A Zn atom (bonded to 3 O and 1 H; to 4 O without the defect; 1.82 Å from the defect) at an O vacancy holding one H (charge +1; as H on metal; the missing O was bonded to 1 In, 2 Ga and 1 Zn; nearest metals Ga at 1.8 Å, Zn at 1.9 Å, In at 2.6 Å, Ga at 2.9 Å and Ga at 3.3 Å) in amorphous indium gallium zinc oxide with an atomic ratio of In:Ga:Zn = 1:3:6 was studied in HSE06 on r2SCAN geometries (remark: such values missed their lab check; a learned potential made the glass; includes a lasting rearrangement of the glass), where its quadrupole coupling C_Q of ⁶⁷Zn equals 23.3 MHz.
A surface Hf atom (bonded to 6 O, and to Cl of the adsorbate; 1.4 Å below the adsorbate-free surface's top heavy atom; one of 3 alike) beside intact adsorbed TiCl4 on clean (1̄11)-oriented monoclinic HfO₂ surface (coverage 0.76 per nm²) was studied in r2SCAN ΔSCF on r2SCAN+rVV10 geometries (remark: its lab check passed, but had no case like this; its calibration, in a metal, may not carry over; less sure for a transition metal in a compound), where its core-level Hf 4f7/2 binding energy (from the vacuum level of the adsorbate-free surface, calibrated to one measured line) equals 21.71 eV.
C impurity at the bcc Mo Σ5 (210)[001] symmetric tilt GB (1.13 solute atoms per nm²) was studied in DFT-PBEsol (remark: the same calculation in r2SCAN missed its lab check), where its segregation energy from its most stable site in bulk Mo (negative if bound) (most stable site) equals -2.34 eV.
Within scalar-relativistic LDA, a neutral Ca atom interacting with a second neutral Ca atom in vacuum (lowest electronic state found, classical scattering by the repulsive part of the potential, by centre-of-mass energy) (remark: not checked against measurements) is found to have a momentum-transfer cross section (at 100 eV) of 3.57 Å², a momentum-transfer cross section (at 300 eV) of 1.99 Å², a momentum-transfer cross section (at 1000 eV) of 0.953 Å² and a momentum-transfer cross section (at 3000 eV) of 0.425 Å².
Interstitial Ni diffusion in CTi in Fm3̄m was studied in RPBE on r2SCAN geometries (remark: not checked against measurements), where its migration barrier (in all three dimensions) equals 1.42 eV and its solution energy at the highest saddle (against bulk Ni) equals 6.32 eV.
Within rev-vdW-DF2, a 3-layer stack of H-MoTe2 in AbA BcB AbA stacking (sites lettered from the bottom, anions in capitals) (remark: not checked against measurements) is found to have a valence band maximum relative to the vacuum above of -4.976 eV and a conduction band minimum relative to the vacuum above of -4.081 eV.
GaN in P6₃mc (wurtzite structure, under a constant hydrostatic pressure of 8 GPa, in shear on (0001) along [1-100], other stresses relaxed, stress and strain counted from the hydrostatic state) was studied in DFT-r2SCAN, where its stiffness of the softest long-wavelength acoustic wave (at 31.5% shear strain) equals 10.9 GPa.
Within DFT-r2SCAN, a Zn atom (bonded to 4 O; 2.50 Å from the defect) at interstitial H (charge +1; as a hydroxyl; nearest metals Zn at 2.5 Å, In at 2.6 Å, Zn at 2.6 Å, Zn at 2.6 Å and Zn at 2.6 Å) in amorphous In-Zn oxide (In:Zn = 1:3) (remark: such values missed their lab check; a learned potential made the glass) is found to have a quadrupole coupling C_Q of ⁶⁷Zn of -22.6 MHz and a field-gradient asymmetry η of 0.66.
C_O in alpha-quartz O₂Si (charge +1, spin 1/2, about C1 symmetry, nucleus: Si with 4 O at 1.59 to 1.67 Å, 2.84 Å from the atom with the most spin) was studied in PBEsol on HSE06 geometries (remark: this charge is never the stable one), where its net spin on the atom (in its Voronoi cell) equals 0.010 electrons.
the reactant complex of the gas-phase abstraction Zn(C2H5)2 + OH → Zn(C2H4)(C2H5) + H2O (doublet) was studied in PW6B95-D3(BJ)//ωB97X-D3(BJ) (remark: not checked against measurements), where its enthalpy at 298 K relative to the separated reactants equals -172.4 kJ/mol.
the gas-phase ligand exchange Rh(CH2CHCH2)3 + Al(CH3)2Cl → Rh(CH2CHCH2)2Cl + Al(CH2CHCH2)(CH3)2 was studied in ωB97X-D3(BJ), where its transition-state entropy at 298 K and 1 bar (relative to the separated reactants, singlet path, step 1 of 2) equals -203.4 J/(mol K) and its zero-point contribution to the transition-state enthalpy (relative to the separated reactants, singlet path, step 1 of 2) equals 4.5 kJ/mol.
the Ga₂Se₃ analogue of monolayer α-In₂Se₃ (at +2% biaxial strain, uniform polarization reversal at fixed lattice, starting with the fourfold metal below and sixfold above, s is the path length over all atoms) was studied in r2SCAN+rVV10 (remark: not checked against measurements), where its height of the middle anion above the metals' mean at s = 2.04 Å equals 0.05 Å and its height of the middle anion above the metals' mean at s = 2.33 Å equals 0.00 Å.
the TaC(100)-supported Ru_6 cluster (bare support) (unreacted with the surface) was studied in RPBE (remark: the same calculation in r2SCAN+rVV10 missed its lab check; a larger cell may hold a lower, longer shape), where its energy of the heaped or upright form less the flat-lying form equals 0.07 eV.
Ti-doped m-Hf₀.₅Zr₀.₅O₂ (P21/c), 6.25 cat% Ti (clamped to the polar phase's (111) plane at -2% biaxial strain, in its own lowest orientation, one quasi-random Hf15Zr15Ti2O64 cell) was studied in r2SCAN+rVV10 (remark: the monoclinic phase is strongly distorted), where its mean Bader charge of Ti equals 2.36 e, its mean Bader charge of Hf equals 2.73 e, its mean Bader charge of Zr equals 2.69 e and its mean Bader charge of O equals -1.34 e.
Within optB86b-vdW on r2SCAN geometries, Na on Al's site in Al3Sc in Pm-3m (rich limits set by the pure elements or spontaneous vacancies, ignoring other compounds) (remark: not checked against measurements) is found to have a solution energy (Al-rich, Na from bulk Na) of 1.64 eV and a solution energy (Sc-rich, Na from bulk Na) of 1.00 eV.
The reaction Zr* + 4 F* + 2 Sn(acac)2(g) → Zr vacancy + ZrF2(acac)2(g) + 2 SnF(acac)(g) at a top Zr atom (originally bonded to 6 F) on β-ZrF4(-111) (1.80 nm² cell) was studied in RPBE//r2SCAN+rVV10 (remark: r2SCAN+rVV10 missed its lab check on which materials etch), where its overall reaction energy per atom removed equals -0.30 eV.
Within PBEsol ΔSCF on r2SCAN+rVV10 geometries, a Zr atom (bonded to 4 Cl) of gaseous zirconium tetrachloride (ZrCl4) (isolated molecule) (remark: its lab check passed, but lacked some of these elements; its calibration, in a metal, may not carry over; less sure for a transition metal in a compound) is found to have a core-level Zr 3d5/2 binding energy (from the vacuum level, calibrated to one measured line) of 188.95 eV.
The etch step XeF2(g) → 2 F (each on 1 Si) + Xe (near the surface, with no covalent bond to it) (XeF2 breaking its Xe-F bond) on clean Si(100)-p(2×2) surface with buckled dimers (1.18 nm² cell) was studied in r2SCAN+rVV10, where its change in the cell's outward dipole (with the products adsorbed, from the surface before the step) equals -0.01 e Å.
A surface Si atom (bonded to Si and 4 Ti, and to Ta of the adsorbate; 0.1 Å below the adsorbate-free surface's top heavy atom; one of 2 alike) beside intact adsorbed TaCl5 on bare C54-phase TiSi₂(001) (coverage 0.64 per nm²) was studied in r2SCAN+rVV10 (remark: the thin slab distorts; the surface is metastable, as it has a lower form; at best metastable, as a reacted form is lower), where its bond length Si-Si equals 2.45 Å, its shortest bond length Si-Ti equals 2.54 Å, its longest bond length Si-Ti equals 2.78 Å and its bond length Si-Ta (to the adsorbate) equals 2.55 Å.
Ca₇N₂Tl₃ in Cmmm (r2SCAN structure, axes c < a < b) was studied in HSE06 + Boltzmann transport with a constant mean free path (remark: not checked against measurements), where its transverse orbital magnetoresistance Δρ/ρ (averaged over three axes, with field times mean free path at 100 T nm) equals 3.0 %, its transverse orbital magnetoresistance Δρ/ρ (averaged over three axes, with field times mean free path at 1000 T nm) equals 51 %, its longitudinal orbital magnetoresistance Δρ/ρ (averaged over three axes, with field times mean free path at 100 T nm) equals 0.71 % and its longitudinal orbital magnetoresistance Δρ/ρ (averaged over three axes, with field times mean free path at 1000 T nm) equals 6.9 %.
A nearest-neighbor B_Ge–Hᵢ pair in zinc blende Si₀.₅Ge₀.₅ in F4̄3m (an ordered alloy, charge -1, spin 1/2, about C3v symmetry, nucleus: Ge with 4 Si at 2.40 to 2.41 Å, 5.87 Å from the atom with the most spin, mean of 3 alike) was studied in DFT-HSE06 (remark: this charge is never the stable one; probably depends on the cell's size), where its net spin on the atom (in its Voronoi cell) equals 0.016 electrons, its net s spin on the atom (in its PAW sphere) equals 0.006 electrons and its net p spin on the atom (in its PAW sphere) equals 0.005 electrons.
Within DFT-r2SCAN, bcc-Mo(110)/rs-TiN(111)/bcc-Mo(110) with an N-terminated, 15-atomic-layer TiN film (listed from the bottom up, matched at 10:9:10 surface cells, strained by up to 0.9%, close-packed rows parallel) (remark: this method missed its lab check; an idealized interface) is found to have a work of adhesion (between the TiN and the upper Mo) of 4.58 J/m².
Within rev-vdW-DF2, Ru(C₆H₆) on the Ru/Si-terminated CsCl-type RuSi(110) surface is found to have a net Bader charge on the adsorbate of -0.08 e, a work function change on adsorption (one adsorbate per 0.97 nm²) of -1.01 eV and a highest harmonic wavenumber of the adsorbate of 3105 cm-1.
Hᵢ in AlN (net spin 1 μB at charge 0 and 0 μB at charge -1) was studied in DFT-r2SCAN (remark: one charge is never the lowest (negative U); such energies were too low in their lab check), where its vertical emission energy if radiative (electron capture at charge 0) equals 1.72 eV, its vertical photoionization energy (electron release from charge -1) equals 4.10 eV, its vertical emission energy if radiative (hole capture at charge -1) equals 0.80 eV and its vertical photoionization energy (hole release from charge 0) equals 3.19 eV.
the PtSi(011) surface reaction cyclo[CCHCHCHCH]* → cyclo[CCCHCHCH]* + H* (silicon termination, unit cell with b < a < c) was studied in optB88-vdW//rev-vdW-DF2 (remark: the same calculation in rev-vdW-DF2 missed its lab check), where its activation barrier from the adsorbed reactant equals 1.39 eV.
the decomposition of the OH adsorbate to H and O adatoms on silicon-terminated tetragonal MoSi₂(112) was studied in harmonic transition-state theory on optB88-vdW//rev-vdW-DF2 (remark: the same calculation in rev-vdW-DF2 missed its lab check on barriers; the surface itself rearranges), where its log10 of the forward rate constant in s⁻¹ (200 °C) equals -1.9, its log10 of the forward rate constant in s⁻¹ (300 °C) equals 0.6, its log10 of the forward rate constant in s⁻¹ (400 °C) equals 2.3 and its log10 of the backward rate constant in s⁻¹ (300 °C, per site at unit coverages) equals -0.8.
The reaction Hf(CH3)2* + F* + Al(CH3)3(g) → Hf(CH3)3* + AlF(CH3)2(g) at a top Hf atom (originally bonded to 6 F) on HfF₄ in the amorphous phase (1.39 nm² cell) was studied in HSE06-D3(BJ)//r2SCAN+rVV10 (remark: not checked against measurements; one site of one small amorphous model), where its reaction energy of the ligand's uptake equals 0.75 eV.
Within rev-vdW-DF2, AlCpCl2 adsorbed on Al-terminated γ-TiAl(110) (remark: this method missed its lab check on binding energies) is found to have a harmonic free energy of adsorption at 10 Pa (200 °C) of -0.68 eV, a harmonic free energy of adsorption at 10 Pa (300 °C) of -0.41 eV and a harmonic free energy of adsorption at 10 Pa (400 °C) of -0.14 eV.
cleavage of hydrogen from surface-bound AlH₃Cl, with AlH₂Cl and H both staying adsorbed, on Al₃Ta(110) terminated by aluminum was studied in rev-vdW-DF2 (remark: this method puts whole depositions too far uphill), where its reaction energy (each species adsorbed separately) equals 0.11 eV.
an O vacancy with added H near the interface of amorphous HfO2 on monolayer WSe2 (2.0 Å into the amorphous HfO2 from interface 1) was studied in r2SCAN+rVV10 (remark: one site in one model; the defect moves or rebonds away from this site; includes a wider rearrangement of the stack; a lower structure may be missing; not checked against measurements), where its passivation reaction energy (negative if exothermic) exchanging atoms with H2 molecules (Fermi level at mid-gap of monolayer WSe2) equals -0.54 eV.
Within DFT-HSE06, AuCaCd in Pnma (r2SCAN structure, axes b < a < c) is found to have a product ρλ of resistivity and mean free path (constant mean free path, along a) of 18.4 ×10⁻¹⁶ Ω m², a product ρλ of resistivity and mean free path (constant mean free path, along b) of 14.0 ×10⁻¹⁶ Ω m², a product ρλ of resistivity and mean free path (constant mean free path, along c) of 17.1 ×10⁻¹⁶ Ω m² and a product ρλ of resistivity and mean free path (constant mean free path, from the conductivity's mean over directions) of 16.3 ×10⁻¹⁶ Ω m².
Within ωB97X-D3(BJ), the gas-phase protonolysis TS for Zn(CH₃)₂ + HCOOH → Zn(HCOO)(CH₃) + CH₄ (singlet path) is found to have a magnitude of the imaginary frequency of 1179 cm-1 and a total Hirshfeld charge on the first reactant's atoms of 0.12 e.